Calculations on a B dopant on an O site (B_O) in C-type La2O3 with DD-RSH-CAM yield a distance from the B atom to its nearest neighbour, O (charge +1) of 1.38 Å, a displacement of the B atom from the lattice site (charge +1) of 2.51 Å, a distance from the B atom to its nearest neighbour, O (charge -1) of 1.55 Å, a displacement of the B atom from the lattice site (charge -1) of 1.93 Å, a distance from the B atom to its nearest neighbour, La (charge -2) of 2.45 Å and a displacement of the B atom from the lattice site (charge -2) of 0.46 Å.

With DFT-r2SCAN, we obtain for B on O's site in B-Ta2O5 in C2/c (on the 8f site with 2 Ta neighbours at a mean 1.92 Å) (remark: this charge state isn't settled) a distance from the B atom to its nearest neighbour, O (charge -1) of 1.40 Å and a displacement of the B atom from the lattice site (charge -1) of 1.26 Å.

Calculations on B on Nb's site in B-Nb2O5 in C2/c with DD-RSH-CAM yield a distance from the B atom to its nearest neighbour, O (charge +3) of 1.36 Å, a displacement of the B atom from the lattice site (charge +3) of 1.58 Å, a distance from the B atom to its nearest neighbour, O (charge +2) of 1.35 Å, a displacement of the B atom from the lattice site (charge +2) of 1.60 Å, a distance from the B atom to its nearest neighbour, O (charge -2) of 1.33 Å and a displacement of the B atom from the lattice site (charge -2) of 1.19 Å.